PET-MAD-S 1.6 (machine-learned potential) predicts that Sr6AsP2At3 (C2/m) (C2/m order with 67% unlike pairs) has a mean atomic volume of 37.2 Å³ per atom. rev-vdW-DF2 predicts that CrW2Se4Te2 (P3m1, No. 156) has an enthalpy of formation of -0.37 eV atom⁻¹. r2SCAN+rVV10 predicts that LaMg5Sr4 (P4/mmm, No. 123) has an enthalpy of formation of -0.06 eV atom⁻¹. GGA-PBEsol predicts that Mg6SSeTe4 (P3m1, No. 156) has a hole effective mass mh* harmonically averaged over directions of 0.552 m₀. HSEsol predicts that ordered Pt5Se0.5S3.5 (P1, No. 1) has a calculated band gap Eg of 0.00 eV. r²SCAN predicts that NiAs-type ZrTe (P63/mmc) has an enthalpy of formation of -0.96 eV atom⁻¹. GGA-PBEsol gives Rh5Hf (Cmmm, No. 65) an enthalpy of formation of -0.45 eV atom⁻¹. HSE06 gives ZnPbS2 (P4/mmm, No. 123) a DOS within ~0.2 eV of EF of 0.130 states/eV per atom.